First-principles data

trigonal Rb3Ag2ZnF9 (P-3m1) / DFT-r2SCAN / occupation n_2p per F atom 5.7 / centre of gravity of the occupied F 2p states with respect to the top of the valence band -3.49 eV
Sn6AsTe3S2 (C2/m) / r²SCAN+rVV10 / occupation n_5s per Sn atom 1.8 / normalized first moment of the occupied Sn 5s projected density of states about EF -6.19 eV / occupation n_5p per Sn atom 1.9 / occupation n_4s per As atom 1.7 / normalized first moment of the occupied As 4s projected density of states about EF -10.74 eV / occupation n_4p per As atom 3.6
orthorhombic Rb2EuBr5 (Pnma) / r²SCAN+rVV10 / occupation n_4p per Rb atom 6.0 / centre of gravity of the occupied Rb 4p states with respect to the top of the valence band -8.90 eV / occupation n_5d per Eu atom 1.6 / occupation n_4f per Eu atom 6.4 / centre of gravity of the occupied Eu 4f states with respect to the top of the valence band -0.99 eV / occupation n_4p per Br atom 5.5
monoclinic RbTl2BSe3 (P2_1/m) / r²SCAN+rVV10 / occupation n_4p per Rb atom 6.0 / centre of gravity of the occupied Rb 4p states with respect to the top of the valence band -11.09 eV / occupation n_6s per Tl atom 1.8 / centre of gravity of the occupied Tl 6s states with respect to the top of the valence band -4.76 eV / occupation n_6p per Tl atom 1.0 / occupation n_2p per B atom 2.3
Tl2CdSiSe4 (I-42m) / r²SCAN+rVV10 / occupation n_6s per Tl atom 1.8 / centre of gravity of the occupied Tl 6s states with respect to the top of the valence band -4.49 eV / occupation n_6p per Tl atom 1.1 / occupation n_4d per Cd atom 10 / centre of gravity of the occupied Cd 4d states with respect to the top of the valence band -8.32 eV / occupation n_3p per Si atom 2.3
monoclinic CdScO(AsO4) (C2/c) / DFT-r2SCAN / occupation n_4d per Cd atom 10 / centre of gravity of the occupied Cd 4d states with respect to the top of the valence band -6.73 eV / occupation n_3d per Sc atom 1.2 / centre of gravity of the occupied Sc 3d states with respect to the top of the valence band -2.66 eV / occupation n_4s per As atom 0.5 / centre of gravity of the occupied As 4s states with respect to the top of the valence band -8.85 eV
triclinic BiCrGeO5 (P-1) / r²SCAN+U / occupation n_6s per Bi atom 1.8 / centre of gravity of the occupied Bi 6s states with respect to the top of the valence band -8.97 eV / occupation n_6p per Bi atom 1.3 / centre of gravity of the occupied Bi 6p states with respect to the top of the valence band -4.49 eV / occupation n_3d per Cr atom 4.0 / centre of gravity of the occupied Cr 3d states with respect to the top of the valence band -2.24 eV
tetragonal La2VRh3As4 (P-4m2) / DFT-r2SCAN / occupation n_5d per La atom 2.1 / normalized first moment of the occupied La 5d projected density of states about EF -2.75 eV / occupation n_4f per La atom 0.2 / normalized first moment of the occupied La 4f projected density of states about EF -1.79 eV / occupation n_3d per V atom 3.9 / normalized first moment of the occupied V 3d projected density of states about EF -1.49 eV
triclinic C10H8Cl2N2OSV (P-1) / r²SCAN+rVV10 / occupation n_2p per N atom 3.2 / centre of gravity of the occupied N 2p states with respect to the top of the valence band -5.55 eV / occupation n_1s per H atom 0.6 / centre of gravity of the occupied H 1s states with respect to the top of the valence band -6.56 eV / occupation n_3d per V atom 3.2 / centre of gravity of the occupied V 3d states with respect to the top of the valence band -3.17 eV
tetragonal BaSc4Al5 (P4/mmm) / DFT-r2SCAN / occupation n_5p per Ba atom 5.9 / normalized first moment of the occupied Ba 5p projected density of states about EF -14.06 eV / occupation n_3d per Sc atom 2.0 / normalized first moment of the occupied Sc 3d projected density of states about EF -1.83 eV / occupation n_3p per Al atom 2.4 / normalized first moment of the occupied Al 3p projected density of states about EF -2.44 eV
tetragonal La2MgIr5B2 (P4/mbm) / DFT-r2SCAN / occupation n_5d per La atom 2.4 / normalized first moment of the occupied La 5d projected density of states about EF -3.51 eV / occupation n_4f per La atom 0.3 / normalized first moment of the occupied La 4f projected density of states about EF -2.43 eV / occupation n_5d per Ir atom 7.9 / normalized first moment of the occupied Ir 5d projected density of states about EF -2.97 eV
Sr5Ca6La (Immm) / DFT-r2SCAN / occupation n_5d per La atom 3.1 / normalized first moment of the occupied La 5d projected density of states about EF -0.64 eV / occupation n_4f per La atom 0.028
La3RuAg (Pnma) / DFT-r2SCAN / occupation n_4d per Ag atom 9.7 / normalized first moment of the occupied Ag 4d projected density of states about EF -5.10 eV
SrPdZn2Ge (Imm2) / DFT-r2SCAN / occupation n_4p per Ge atom 3.8 / normalized first moment of the occupied Ge 4p projected density of states about EF -2.68 eV
tetragonal LaAu2InSn (P4/nmm) / DFT-r2SCAN / occupation n_5s per In atom 1.2 / normalized first moment of the occupied In 5s projected density of states about EF -5.79 eV / occupation n_5p per In atom 2.3 / normalized first moment of the occupied In 5p projected density of states about EF -3.03 eV / occupation n_5s per Sn atom 1.5 / normalized first moment of the occupied Sn 5s projected density of states about EF -7.82 eV
tetragonal Sc2CrRh9 (P4/mmm) / DFT-r2SCAN / occupation n_3d per Sc atom 1.8 / normalized first moment of the occupied Sc 3d projected density of states about EF -2.53 eV / occupation n_3d per Cr atom 4.9 / normalized first moment of the occupied Cr 3d projected density of states about EF -2.38 eV / occupation n_4d per Rh atom 8.3 / normalized first moment of the occupied Rh 4d projected density of states about EF -2.68 eV
cubic Ce6Mg23P (Fm-3m) / DFT-r2SCAN / occupation n_5d per Ce atom 2.8 / normalized first moment of the occupied Ce 5d projected density of states about EF -1.36 eV / occupation n_4f per Ce atom 1.1 / normalized first moment of the occupied Ce 4f projected density of states about EF -0.51 eV / occupation n_3p per P atom 3.7 / normalized first moment of the occupied P 3p projected density of states about EF -2.77 eV
tetragonal La2ScIr4As3 (P-4m2) / DFT-r2SCAN / occupation n_5d per Ir atom 8.0 / normalized first moment of the occupied Ir 5d projected density of states about EF -3.13 eV / occupation n_4s per As atom 1.5 / normalized first moment of the occupied As 4s projected density of states about EF -12.38 eV / occupation n_4p per As atom 3.5 / normalized first moment of the occupied As 4p projected density of states about EF -4.86 eV
orthorhombic La2PtAuZn4 (Amm2) / DFT-r2SCAN / occupation n_5d per Au atom 9.6 / normalized first moment of the occupied Au 5d projected density of states about EF -5.21 eV / occupation n_3d per Zn atom 10 / normalized first moment of the occupied Zn 3d projected density of states about EF -7.38 eV
hexagonal Ba5Mn3O12F (P6_3/m) / r²SCAN+U / occupation n_2p per F atom 5.8 / centre of gravity of the occupied F 2p states with respect to the top of the valence band -3.17 eV
V2GeN (P63/mmc) / DFT-r2SCAN / occupation n_2p per N atom 4.1 / normalized first moment of the occupied N 2p projected density of states about EF -6.36 eV
cubic Zn8As5P (F-43m) / DFT-r2SCAN / occupation n_3d per Zn atom 10 / normalized first moment of the occupied Zn 3d projected density of states about EF -7.21 eV / occupation n_4s per As atom 1.8 / normalized first moment of the occupied As 4s projected density of states about EF -10.91 eV / occupation n_4p per As atom 4.5 / normalized first moment of the occupied As 4p projected density of states about EF -2.79 eV
BaCaCdCl6 (P-31c) / r²SCAN+rVV10 / occupation n_5p per Ba atom 6.0 / centre of gravity of the occupied Ba 5p states with respect to the top of the valence band -10.37 eV / occupation n_4d per Cd atom 10 / centre of gravity of the occupied Cd 4d states with respect to the top of the valence band -6.09 eV / occupation n_3p per Cl atom 5.8 / centre of gravity of the occupied Cl 3p states with respect to the top of the valence band -0.94 eV
InGaIrO6 (P-31c) / DFT-r2SCAN / occupation n_5s per In atom 0.5 / centre of gravity of the occupied In 5s states with respect to the top of the valence band -5.80 eV / occupation n_5p per In atom 0.7 / centre of gravity of the occupied In 5p states with respect to the top of the valence band -4.24 eV / occupation n_4s per Ga atom 0.5 / centre of gravity of the occupied Ga 4s states with respect to the top of the valence band -6.07 eV
Nb2WMo (F-43m) / DFT-r2SCAN / occupation n_4d per Nb atom 4.3 / normalized first moment of the occupied Nb 4d projected density of states about EF -2.01 eV / occupation n_5d per W atom 4.8 / normalized first moment of the occupied W 5d projected density of states about EF -2.19 eV / occupation n_4d per Mo atom 5.2 / normalized first moment of the occupied Mo 4d projected density of states about EF -2.21 eV
orthorhombic Mg4In3Bi4 (Immm) / r²SCAN+rVV10 / occupation n_5s per In atom 1.7 / normalized first moment of the occupied In 5s projected density of states about EF -4.77 eV / occupation n_5p per In atom 1.8 / occupation n_6s per Bi atom 1.8 / normalized first moment of the occupied Bi 6s projected density of states about EF -11.32 eV / occupation n_6p per Bi atom 4.0
Cs2CdHfS4 (Fddd) / r²SCAN+rVV10 / occupation n_5p per Cs atom 6.0 / centre of gravity of the occupied Cs 5p states with respect to the top of the valence band -7.30 eV / occupation n_4d per Cd atom 10 / centre of gravity of the occupied Cd 4d states with respect to the top of the valence band -7.41 eV / occupation n_5d per Hf atom 2.9 / occupation n_3p per S atom 4.9
tetragonal Ti4Cr4Si7 (I4/mmm) / DFT-r2SCAN / occupation n_3d per Ti atom 3.0 / normalized first moment of the occupied Ti 3d projected density of states about EF -2.04 eV / occupation n_3d per Cr atom 5.3 / normalized first moment of the occupied Cr 3d projected density of states about EF -2.45 eV / occupation n_3p per Si atom 2.9 / normalized first moment of the occupied Si 3p projected density of states about EF -3.69 eV
trigonal KMnCrF6 (P-31c) / r²SCAN+U / occupation n_2p per F atom 5.7 / centre of gravity of the occupied F 2p states with respect to the top of the valence band -4.13 eV
monoclinic Zr3Bi (P2_1/m) / DFT-r2SCAN / occupation n_4d per Zr atom 3.1 / normalized first moment of the occupied Zr 4d projected density of states about EF -1.35 eV / occupation n_6s per Bi atom 1.6 / normalized first moment of the occupied Bi 6s projected density of states about EF -11.51 eV / occupation n_6p per Bi atom 3.6 / normalized first moment of the occupied Bi 6p projected density of states about EF -3.26 eV
tetragonal VWSb (I4/mmm) / r²SCAN+rVV10 / occupation n_5p per Sb atom 3.4 / normalized first moment of the occupied Sb 5p projected density of states about EF -3.40 eV
rhombohedral Ca3FeRhO6 (R-3c) / r²SCAN+U / occupation n_3d per Fe atom 5.8 / centre of gravity of the occupied Fe 3d states with respect to the top of the valence band -6.32 eV / occupation n_4d per Rh atom 7.3 / centre of gravity of the occupied Rh 4d states with respect to the top of the valence band -2.70 eV / occupation n_2p per O atom 5.2 / centre of gravity of the occupied O 2p states with respect to the top of the valence band -3.42 eV